{"formula": "HgI2Cl", "sg": "P1", "case": "Te substituting for I (site 3 of 4), 1 in 16", "xc": "N12", "cell spin magnetic moment [μ_B]": 1.002, "maximum spin magnetic moment on a single atom [μ_B]": 0.320}
{"formula": "Se4TeZn5", "sg": "No. 8", "case": "gallium atom occupying a zinc lattice site (Ga_Zn) (next to 3 Se and 1 Te), substituted fraction x = 1/15", "xc": "OFR2", "remark": "doubtful: it includes the strain energy of another functional's geometry", "ΔE_sub [eV]": 1.4}
{"formula": "CrV3", "sg": "No. 123", "xc": "DFT (r2SCAN)", "electronic density of states near the Fermi level (within about 0.4 eV) [states/eV per atom]": 1.343}
{"formula": "Al7Ba3Mg2", "sg": "No. 166", "xc": "optB86b-vdW", "electronic density of states near the Fermi level (within about 0.4 eV) [states/eV per atom]": 0.474}
{"formula": "Ge3Si10Sn3", "sg": "No. 8", "case": "arsenic atom occupying a germanium lattice site (As_Ge) (site 1 of 3), substituted fraction x = 1/6", "xc": "DFT (r2SCAN)", "ΔE_sub [eV]": 0.3}
{"formula": "(100)-oriented NbNiSi surface", "sg": "No. 129", "case": "3.5-Å-thick slab", "xc": "DFT (r2SCAN)", "surface energy σ [J m-2]": 2.7}
{"formula": "Cd4HgSe8Zn3", "sg": "No. 156", "case": "arsenic atom occupying a selenium lattice site (As_Se) (site 4 of 8), substituted fraction x = 1/24", "xc": "r2SCAN+D3(BJ)-ATM", "ΔE_sub [eV]": 2.2}
{"formula": "Rb2CoF4", "sg": "I4/mmm", "case": "(001) surface, 13.7 Å film", "xc": "DFT (r2SCAN)", "electronic density of states near the Fermi level (within about 0.2 eV) [states/eV per atom]": 0.619, "electron spin polarization in an energy window around EF [%]": -100, "maximum spin magnetic moment on a single atom [μ_B]": 2.747}
{"formula": "Ag2Ca2ClITe2", "sg": "No. 12", "xc": "r2SCAN-L", "remark": "doubtful: it includes the strain energy of another functional's geometry", "ΔEf [eV per atom]": -1.3}
{"formula": "(111)-oriented GaMg3 surface", "sg": "No. 221", "case": "12.4-Å-thick slab", "xc": "DFT (PBEsol)", "surface energy σ [J m-2]": 0.6}
{"formula": "Ba3Ga4Si2", "sg": "No. 12", "case": "neutral gallium-site vacancy (V_Ga) (next to 1 Ga and 2 Si), 27 atoms per supercell", "xc": "hybrid DFT (HSE06)", "electronic density of states near the Fermi level (within about 0.4 eV) [states/eV per atom]": 0.399}
{"formula": "Ca2MgPd4Sb3", "sg": "No. 115", "case": "strontium atom occupying a calcium lattice site (Sr_Ca), substituted fraction x = 1/8", "xc": "optB88-vdW", "remark": "doubtful: it includes the strain energy of another functional's geometry", "ΔE_sub [eV]": -0.2}
{"formula": "FeRh14V", "sg": "No. 123", "case": "neutral iron-on-rhodium antisite (Fe_Rh) (site 2 of 5), 32 atoms per supercell", "xc": "DFT (r2SCAN)", "electronic density of states near the Fermi level (within about 0.4 eV) [states/eV per atom]": 1.032, "electron spin polarization in an energy window around EF [%]": 0.32, "cell spin magnetic moment [μ_B]": 11.7, "maximum spin magnetic moment on a single atom [μ_B]": 3.442}
{"formula": "Bi2O9Si3", "sg": "No. 176", "case": "chromium atom occupying a bismuth lattice site (Cr_Bi), substituted fraction x = 1/4", "xc": "DFT (PBEsol)", "calculated width of the largest electronic gap close to EF [eV]": 1.650, "calculated HOMO-LUMO gap [eV]": 1.650}
{"formula": "(11-20)-oriented Co3Ni surface", "sg": "No. 166", "case": "4.9-Å-thick slab", "xc": "DFT (r2SCAN)", "mean distance to the closest neighbouring atom [Å]": 2.365, "vertical distance between the film's topmost and bottommost nuclei [Å]": 3.498, "minimum nearest-neighbour distance [Å]": 2.352}
{"formula": "HfPtSi", "sg": "No. 62", "case": "bismuth atom occupying a silicon lattice site (Bi_Si), substituted fraction x = 1/8", "xc": "PET-OMat-S (machine-learned potential)", "ΔE_sub [eV]": 3.2}
{"formula": "Zr3CuAl3Si2", "sg": "P31m", "xc": "HSEsol", "electronic density of states near the Fermi level (within about 0.4 eV) [states/eV per atom]": 0.263}
{"formula": "MgCdS2", "sg": "Pmc21", "case": "neutral Cd-on-Mg antisite, 32-atom cell", "xc": "HISS", "calculated width of the largest electronic gap close to EF [eV]": 3.634, "calculated HOMO-LUMO gap [eV]": 3.634}
{"formula": "(010)-oriented Ga5Ge surface", "sg": "No. 65", "case": "6.0-Å-thick slab", "xc": "DFT (r2SCAN)", "mean distance to the closest neighbouring atom [Å]": 2.792, "vertical distance between the film's topmost and bottommost nuclei [Å]": 4.155, "minimum nearest-neighbour distance [Å]": 2.744}
{"formula": "Ag4PtTi7", "sg": "No. 12", "xc": "DFT (PBEsol)", "ΔEf [eV per atom]": -0.1}
{"formula": "BrClLi4O", "sg": "No. 63", "xc": "DFT (r2SCAN)", "calculated energy gap [eV]": 5.7}
{"formula": "Co3Ni2", "sg": "No. 166", "xc": "DFT (PBEsol)", "electronic density of states near the Fermi level (within about 0.2 eV) [states/eV per atom]": 1.122, "electron spin polarization in an energy window around EF [%]": -72.06, "maximum spin magnetic moment on a single atom [μ_B]": 1.669}
{"formula": "Cd2Hg2MgTe5", "sg": "No. 8", "case": "antimony atom occupying a cadmium lattice site (Sb_Cd) (site 2 of 2), substituted fraction x = 1/6", "xc": "DFT (r2SCAN)", "a-axis lattice constant [Å]": 8.085, "b lattice parameter [Å]": 4.650, "unit-cell parameter c [Å]": 19.27, "⟨d⟩ from the doped site to its 4 NNs [Å]": 3.068, "lattice volume change on a per-atom basis [%]": 1.879}
{"formula": "GeN2OTi", "sg": "No. 9", "xc": "AM05", "remark": "doubtful", "effective mass of electrons [m₀]": 2.04}
{"formula": "CPZr3", "sg": "No. 63", "xc": "WC", "electronic density of states near the Fermi level (within about 0.4 eV) [states/eV per atom]": 0.469}
{"formula": "HfO8Ti3", "sg": "No. 71", "xc": "r2SCAN+D3(BJ)", "ΔEf [eV per atom]": -3.4}
{"formula": "As2BaO8Ti", "sg": "No. 12", "xc": "DFT (r2SCAN)", "a-axis lattice constant [Å]": 8.373, "b lattice parameter [Å]": 5.444, "unit-cell parameter c [Å]": 7.820}
{"formula": "(001)-oriented CaNiSi2 surface", "sg": "No. 63", "case": "3.9-Å-thick slab", "xc": "DFT (PBEsol)", "electronic density of states near the Fermi level (within about 0.2 eV) [states/eV per atom]": 0.670}
{"formula": "AgAlCd2Se4", "sg": "No. 121", "xc": "HSEsol", "calculated width of the largest electronic gap close to EF [eV]": 1.708, "calculated HOMO-LUMO gap [eV]": 1.708}
{"formula": "CrGaMg14", "sg": "No. 187", "case": "neutral magnesium-site vacancy (V_Mg) (next to 12 Mg), 32 atoms per supercell", "xc": "DFT (r2SCAN)", "electronic density of states near the Fermi level (within about 0.4 eV) [states/eV per atom]": 0.362, "electron spin polarization in an energy window around EF [%]": -5.26, "cell spin magnetic moment [μ_B]": 8.481, "maximum spin magnetic moment on a single atom [μ_B]": 4.037}
{"formula": "CaGe4In2Ir4", "case": "thin (001)-oriented layer, thickness: approx. 13 Å, indexing: ordered cell, substitution: Sn for outermost Ge", "xc": "DFT (PBEsol)", "work function Φ [eV]": 4.7}
{"formula": "Al3As2GaSb2", "sg": "No. 38", "xc": "DFT (PBEsol)", "remark": "doubtful: two programs disagree under PBEsol", "ΘD (elastic) [K]": 241.4}